Q: What does PBE give for AlAsGa5N5 [Cm]?
A: The N(E) within ~0.4 eV of EF is 0.051 states/eV per atom.

Task: estimate the LDA result for Ge3Ni8Si [P-6m2] (at 4 GPa).
Answer: N(E) within ~0.4 eV of EF 0.546 states/eV per atom

Task: estimate the PBEsol result for Nb3Se8Ta [C2/m] (at 5 GPa).
Answer: N(E) within ~0.4 eV of EF 0.664 states/eV per atom

Task: estimate the PBE result for CoNi2RuSi8 [P2/m] (+1.2% biaxial strain in the (001) plane).
Answer: N(E) within ~0.4 eV of EF 0.302 states/eV per atom, E_strained − E_unstrained 3.044 meV per atom and average in-plane stress (tensile positive) 2.966 GPa

Task: estimate the PBEsol result for HfN3Zr2 [P-3m1].
Answer: N(E) within ~0.4 eV of EF 0.320 states/eV per atom

Q: What does PBEsol give for Co5HgO6 [P3m1] (at 8 GPa)?
A: The N(E) within ~0.4 eV of EF is 1.016 states/eV per atom, the spin polarisation in the vicinity of the Fermi level is -50.89 % and the max. atomic spin moment ms is 2.208 Bohr magnetons.

Q: What does LDA give for AlCu4O8V [P2/m]?
A: The N(E) within ~0.4 eV of EF is 0.627 states/eV per atom and the max. atomic spin moment ms is 0.000 Bohr magnetons.

Q: What does r2SCAN give for C4Ta2TiV5 [P3m1] (-4.5% biaxial strain in the (0001) plane)?
A: The N(E) within ~0.4 eV of EF is 0.483 states/eV per atom.

Q: What does PBEsol give for scheelite-type KO4Ru (+1.5% biaxial strain in the (110) plane) (remark: doubtful: the average over energy may be far from the value at the Fermi level itself, and can even change the other way)?
A: The N(E) within ~0.4 eV of EF is 0.538 states/eV per atom and the spin polarisation in the vicinity of the Fermi level is 55.37 %.

Task: estimate the PBE+D3(BJ) result for W2Re2S3Se5 [P3m1].
Answer: N(E) within ~0.4 eV of EF 0.441 states/eV per atom

Task: estimate the PBEsol result for Ru3Co6Cu5 [P3m1] (+1% uniaxial strain along [0001]).
Answer: N(E) within ~0.4 eV of EF 0.988 states/eV per atom, spin polarisation in the vicinity of the Fermi level -21.49 %, max. atomic spin moment ms 1.601 Bohr magnetons, E_strained − E_unstrained 1.021 meV per atom and tension-positive uniaxial stress 2.984 GPa

Q: What does r2SCAN give for CoCuNb2 [P4/mmm]?
A: The N(E) within ~0.4 eV of EF is 0.759 states/eV per atom and the max. atomic spin moment ms is 1.468 Bohr magnetons.

Q: What does PBEsol give for CoNiSi4 [R-3m] (-0.5% uniaxial strain along [1-100])?
A: The N(E) within ~0.4 eV of EF is 0.200 states/eV per atom, the E_strained − E_unstrained is 0.244 meV per atom and the tension-positive uniaxial stress is -1.159 GPa.

Q: What does PBEsol give for RbAg4In6 [P-6m2]?
A: The N(E) within ~0.4 eV of EF is 0.323 states/eV per atom.

Q: What does PBE give for Al3As2Ga3N4 [Amm2]?
A: The N(E) within ~0.4 eV of EF is 0.221 states/eV per atom.

Task: estimate the PBE result for MoO5Re [Cc] (+1% biaxial strain in the (100) plane).
Answer: N(E) within ~0.4 eV of EF 0.373 states/eV per atom, E_strained − E_unstrained 1.671 meV per atom and average in-plane stress (tensile positive) 2.568 GPa

Task: estimate the PBEsol result for FeNi2Ti2Zr [P21/m] (+2% biaxial strain in the (001) plane).
Answer: N(E) within ~0.4 eV of EF 0.800 states/eV per atom, E_strained − E_unstrained 7.266 meV per atom and average in-plane stress (tensile positive) 4.165 GPa

Q: What does PBE give for AsGa2N [P3m1]?
A: The N(E) within ~0.4 eV of EF is 0.102 states/eV per atom.

Task: estimate the r²SCAN+rVV10 result for NbW2MoS8 [P3m1].
Answer: N(E) within ~0.4 eV of EF 0.182 states/eV per atom

Task: estimate the PBE+D3(BJ) result for BiTe2Y [P3m1] (+1.8% shear strain between [1-100] and [0001]) (remark: doubtful).
Answer: N(E) within ~0.4 eV of EF 0.492 states/eV per atom

Q: What does LDA give for GeHfO8SiW [P-1]?
A: The N(E) within ~0.4 eV of EF is 0.225 states/eV per atom.

Task: estimate the PBEsol result for MgZn13 [Fm-3c].
Answer: N(E) within ~0.4 eV of EF 0.163 states/eV per atom

Q: What does r2SCAN give for HfN6Zr5 [C2/m] (+2% biaxial strain in the (100) plane)?
A: The N(E) within ~0.4 eV of EF is 0.303 states/eV per atom.

Task: estimate the optB88-vdW+U result for N4Ni3 [Fd-3m].
Answer: N(E) within ~0.4 eV of EF 0.525 states/eV per atom

Task: estimate the r2SCAN result for La7Ni3 [P63mc].
Answer: N(E) within ~0.4 eV of EF 1.024 states/eV per atom

Q: What does GFN1-xTB (tight binding) give for Mo2ReS8Zr [P3m1] (remark: doubtful: it relaxed to a cell whose proportions differ from the given one's by over 8%)?
A: The N(E) within ~0.4 eV of EF is 0.260 states/eV per atom.

Q: What does r²SCAN+D3(BJ) give for Ba2Hg3O14Pd7 [C2/m] (+2.4% uniaxial strain along [001])?
A: The N(E) within ~0.4 eV of EF is 0.160 states/eV per atom.

Task: estimate the optB88-vdW result for Hf3Ti5Si8 [Pmm2] (at 10 GPa).
Answer: N(E) within ~0.4 eV of EF 0.511 states/eV per atom

Q: What does r2SCAN give for Al3C5Nb3 [P63/mmc] (on the lattice of Hf3Al3C5)?
A: The N(E) within ~0.4 eV of EF is 0.320 states/eV per atom.

Task: estimate the PBEsol result for Co6Ge4HfSi2 [P-6m2].
Answer: N(E) within ~0.4 eV of EF 0.674 states/eV per atom

Q: What does vdW-DF-cx give for Pt4S10Ta [C2/m] (remark: doubtful)?
A: The N(E) within ~0.4 eV of EF is 0.265 states/eV per atom.

Q: What does rev-vdW-DF2 give for SbNbCl4I4 [Pmmm] (remark: doubtful: the cells may differ in a second way, such as a distortion that only some of them made, so their differences needn't come from the stated change)?
A: The N(E) within ~0.4 eV of EF is 0.306 states/eV per atom and the total energy with respect to the Imm2-ordered phase is 36.50 meV per atom.